First-principles data

* CoCuPd8 (Cmmm): vdW-DF net moment 0.4 μB per atom
* Zr<sub>2</sub>VIn<sub>3</sub> (R-3m): AM05 net moment 0.1 μB per atom
* Mo<sub>8</sub>FeW (P-1): rev-vdW-DF2 (remark: not the ground state) net moment 0.3 μB per atom
* VCrIr<sub>3</sub>Co<sub>3</sub> (P-6m2): DFT-LDA net moment 0.0 μB per atom
* MnAg2SnTe4 (I-42m): DFT (PBEsol) net moment 0.6 μB per atom
* MnAu<sub>2</sub>Ga (Fm-3m), uniaxial strain ε = +1.2% along [110]: BLYP net moment 1.0 μB per atom
* Ni6AlSi (P4/mmm): optB88-vdW net moment 0.1 μB per atom
* CaNi<sub>2</sub>Sn<sub>2</sub>O<sub>7</sub> (I4/mmm): HSE06 hybrid DFT (remark: not the ground state) net moment 0.3 μB per atom
* CuCd2As2O8 (P-1): rev-vdW-DF2+U net moment 0.1 μB per atom
* Mn<sub>3</sub>CdN (Pm-3m), lattice fixed to that of Mn<sub>3</sub>ZnN: HSE06 hybrid DFT net moment 2.2 μB per atom
* CoNiCu (I4mm): OFR2 net moment 0.8 μB per atom
* MnRu<sub>4</sub>Ga<sub>3</sub> (R-3m), lattice fixed to that of MnCo<sub>4</sub>Ga<sub>3</sub>: HSE03 net moment 0.3 μB per atom
* Y<sub>2</sub>VAu<sub>3</sub> (R-3m): DFT (PBEsol) net moment 0.5 μB per atom
* CdCo<sub>2</sub>O<sub>3</sub> (P3m1): WC (remark: not the ground state) net moment 1.0 μB per atom
* MnCoIrSn (Pmmm): r2SCAN meta-GGA (remark: doubtful: it relaxed to a cell whose proportions differ from the given one's by over 8%) net moment 1.3 μB per atom
* Co<sub>2</sub>Pt<sub>2</sub>NiAl (P4mm): HSE06 hybrid DFT net moment 0.7 μB per atom
* Fe3Cu4Ga (P4/mmm): optB88-vdW net moment 0.9 μB per atom
* Co<sub>2</sub>PtNi (I4/mmm), (100)-plane biaxial strain: -3%: rMS-RPBEl net moment 1.2 μB per atom
* RbOsF6 (R-3), on the lattice of KOsF6: r2SCANh net moment 0.4 μB per atom
* manganese ditelluride (MnTe<sub>2</sub>) (P-3m1): HISS net moment 1.0 μB per atom
* Mn<sub>3</sub>CoNi<sub>2</sub> (Pmmm): r2SCAN meta-GGA (remark: not the ground state) net moment 2.2 μB per atom
* Sc3TiIn4 (I4/mmm), on the lattice of LuSc3In4: DFT (PBEsol) net moment 0.2 μB per atom
* Eu<sub>2</sub>PdPtGe<sub>6</sub> (Amm2): HSEsol net moment 1.4 μB per atom
* Fe<sub>2</sub>CoPd<sub>3</sub> (P2/m): r2SCAN+rVV10 net moment 1.6 μB per atom